First-principles data

When a sheet of InPbClI2 (Cmcm) (3 layers) is calculated with N12-SX, the computed bandgap energy is 2.86 eV.